DFT results

With ωB97X-D3(BJ), we obtain for gaseous ZrCpMe3⁺ (doublet, cation of: (cyclopentadienyl)trimethylzirconium) a lowest Hirshfeld spin population among the CH3 ligands of 0.00 and a maximum Hirshfeld α − β electron population of any one Me ligand of 0.82.